DFT results

| Compound | Symmetry | Case | Method | Remark | Result |
|---|---|---|---|---|---|
| CoAl6Ge2 | P-62m | (10-10) surface, 17.2 Å film | HISS | - | density of electronic states g(E) within roughly 0.2 eV on either side of the Fermi level 0.200 states/eV per atom |
| Ru4RhNi | P3m1 | (11-20) surface, 4.0 Å film | PBEsol | - | density of electronic states g(E) within roughly 0.2 eV on either side of the Fermi level 1.860 states/eV per atom |
| monoclinic ordered Ti₂In₀.₅Ga₀.₅ | C2/m, monoclinic | - | LDA | - | density of electronic states g(E) within roughly 0.2 eV on either side of the Fermi level 0.891 states/eV per atom |
| monoclinic SnInSr₂(1 0 0) surface | P2₁/m, monoclinic | d_slab = 6.2 Å | r2SCAN | - | density of electronic states g(E) within roughly 0.2 eV on either side of the Fermi level 0.495 states/eV per atom |
| ZnNbF6 | P312 | - | PBEsol | - | density of electronic states g(E) within roughly 0.2 eV on either side of the Fermi level 1.523 states/eV per atom; VRH shear modulus G 22.51 GPa; modulus of elasticity (Hill average) 58.36 GPa; elastic constant C11 61.49 GPa; elastic constant C12 31.52 GPa; elastic constant C13 39.56 GPa |
| tetragonal CuMnZr₂ | P4/mmm, tetragonal | - | PBEsol | - | density of electronic states g(E) within roughly 0.2 eV on either side of the Fermi level 0.896 states/eV per atom; Fermi velocity averaged over the Fermi surface 3.500 10⁵ m/s; VRH shear modulus G 33.92 GPa; modulus of elasticity (Hill average) 94.40 GPa; elastic constant C11 230.9 GPa; elastic constant C12 101.5 GPa |
| Rh5NiIn6 | P2/m | (001) surface, 6.8 Å film | HSE06 | - | density of electronic states g(E) within roughly 0.2 eV on either side of the Fermi level 0.325 states/eV per atom |
| SnIn₅Au₃ | - | (010) film, around 14 Å thick, {110} surface in the parent cubic setting, substitutional Sb on the outermost In sites | PBEsol | doubtful | density of electronic states g(E) within roughly 0.2 eV on either side of the Fermi level 0.369 states/eV per atom |